Computed values

According to LDA, ZrV$_{7}$C$_{4}$S$_{4}$ (C2/m, no. 12) (close pair) has a density of states N(E) averaged over approximately E$_{F}$ ± 0.4 eV of 0.694 states/eV per atom. At the PET-MAD-S 1.6 (machine-learned potential) level, the (10-10) surface of Sc4AgCu2Ga (R-3m) (4.0 Å film) shows a surface energy of 1.47 J m-2. At the r2SCAN+rVV10 level, YRhZn (P$\bar{6}$2m, no. 189) shows an enthalpy of formation of -0.73 eV per atom. At the HISS level, a neutral tin antisite on the germanium site in SrNiSnGe2 (#107) (25 atoms per supercell) shows a density of states N(E) averaged over approximately E$_{F}$ ± 0.4 eV of 0.282 states/eV per atom. At the r2SCAN+SOC level, Si$_{\mathrm{P}}$ (3-fold site) in In$_{3}$B$_{2}$P$_{2}$As$_{3}$ (Cm, no. 8) (1 in 6) shows a density of states N(E) averaged over approximately E$_{F}$ ± 0.4 eV of 0.120 states/eV per atom. At the PET-MAD-S 1.6 (machine-learned potential) level, Ge$_{\mathrm{Al}}$ in β-CoAl (1 in 16) shows a substitutional energy of 1.15 eV. According to HSE06, V$_{\mathrm{S}}^{0}$ (next to 2 Cd and 2 Zn) in Cd$_{2}$ZnS$_{2}$Se (R3, no. 146) (48-atom cell, from the pure elements) (remark: doubtful: it includes the strain energy of another functional's geometry) has a defect formation enthalpy ΔH$_{f}$ of 2.89 eV. At the r2SCAN level, Mg$_{2}$Cd$_{2}$S$_{3}$Te (R3m, no. 160) shows a lattice constant a of 4.214 angstrom and a c-axis length of 41.43 angstrom.